DFT results

Task: estimate the r²SCAN result for an O atom (bonded to 2 Ga and 1 Zn at 1.82 to 1.99 Å) (the lower in coupling of 2 such) in amorphous Ga-Zn oxide (Ga:Zn = 5:1) (defect-free, quenched sample 3) (remark: such values missed their lab check; a learned potential made the glass).
Answer: nuclear quadrupole coupling constant C_Q of ¹⁷O 5.73 MHz and asymmetry parameter η of the electric field gradient tensor 0.46

Q: What does LAK on r²SCAN geometries give for an O atom (bonded to 3 In and 1 Ga; 2.58 Å from the defect) at an O vacancy holding two H (charge +2; as one H on metal and a hydroxyl; the missing O was bonded to 2 In and 1 Ga; nearest metals Ga at 1.9 Å, In at 2.2 Å, In at 2.2 Å, In at 3.4 Å and In at 3.7 Å) in amorphous In-Ga oxide (In:Ga = 2:1) (remark: such values missed their lab check; a learned potential made the glass)?
A: The nuclear quadrupole coupling constant C_Q of ¹⁷O is -2.14 MHz.

Q: What does LAK on r²SCAN geometries give for an O atom (neighbours Ga at 1.92 Å (which has 5 O), In at 2.05 Å (6 O), In at 2.08 Å (6 O); H at 2.19 Å; 2.19 Å from the defect) at interstitial H (charge -1; as H on metal; nearest metals Ga at 1.5 Å, In at 2.3 Å, Ga at 2.3 Å, Ga at 3.5 Å and Ga at 3.5 Å) in amorphous In-Ga-O with In:Ga = 1:5 (remark: such values missed their lab check; a learned potential made the glass; usually not the lowest form at this charge; includes a lasting rearrangement of the glass)?
A: The nuclear quadrupole coupling constant C_Q of ¹⁷O is 4.83 MHz and the asymmetry parameter η of the electric field gradient tensor is 0.44.

Q: What does HSE06 on r²SCAN geometries give for an O atom (bonded to 3 Ga; 3.59 Å from the defect) at an O vacancy holding one H (charge +1; as H on metal; the missing O was bonded to 1 In, 1 Ga and 1 Zn; nearest metals Ga at 2.1 Å, Zn at 2.1 Å, In at 2.7 Å, Ga at 2.7 Å and Zn at 3.1 Å) in a-In–Ga–Zn–O with cation ratio In:Ga:Zn = 1:4:1 (remark: such values missed their lab check; a learned potential made the glass)?
A: The nuclear quadrupole coupling constant C_Q of ¹⁷O is 4.65 MHz.

Q: What does r²SCAN give for an O atom (bonded to 1 Ga and 2 Zn; 3.70 Å from the defect) at an O vacancy holding one H (charge +1; as H on metal; the missing O was bonded to 1 Ga and 3 Zn; nearest metals Zn at 2.0 Å, Zn at 2.0 Å, Ga at 2.1 Å, Zn at 2.1 Å and Ga at 3.2 Å) in amorphous Ga-Zn-O with Ga:Zn = 1:1 (remark: such values missed their lab check; a learned potential made the glass)?
A: The nuclear quadrupole coupling constant C_Q of ¹⁷O is 3.04 MHz and the asymmetry parameter η of the electric field gradient tensor is 0.49.

Q: What does HSE06 on r²SCAN geometries give for an O atom (bonded to 3 In and 1 Zn at 2.09 to 2.28 Å) in amorphous In-Zn-O with In:Zn = 2:1 (no defects, quench #7) (remark: such values missed their lab check; a learned potential made the glass)?
A: The nuclear quadrupole coupling constant C_Q of ¹⁷O is 2.23 MHz.

Q: What does LAK on r²SCAN geometries give for an O atom (bonded to 4 In; to 3 In without the defect; 2.81 Å from the defect) at an O vacancy holding one H (charge -1; as H on metal; the missing O was bonded to 2 In, 1 Ga and 1 Zn; nearest metals Ga at 1.9 Å, Zn at 2.1 Å, In at 2.2 Å, In at 2.4 Å and In at 3.6 Å) in amorphous In-Ga-Zn oxide (In:Ga:Zn = 3:2:1) (remark: such values missed their lab check; a learned potential made the glass; it may ionize in a larger cell; metals trap two of the electrons, and in HSE06 such forms are almost never as stable as charge +1)?
A: The nuclear quadrupole coupling constant C_Q of ¹⁷O is 3.10 MHz.

Q: What does r²SCAN give for an O atom (bonded to 2 Ga and 1 Zn; 4.00 Å from the defect) at an O vacancy with one H 2.1 Å away (charge -1; as H on metal; the missing O was bonded to 1 Ga and 2 Zn; the metals nearest to the vacant site are Zn at 1.4 Å, Ga at 1.6 Å, Zn at 2.8 Å, Zn at 3.4 Å and Zn at 3.6 Å) in amorphous InGaZnO4 (remark: such values missed their lab check; a learned potential made the glass; metals trap two of the electrons, and in HSE06 such forms are almost never as stable as charge +1; the sign means little, as η is near 1)?
A: The nuclear quadrupole coupling constant C_Q of ¹⁷O is -4.50 MHz and the asymmetry parameter η of the electric field gradient tensor is 0.93.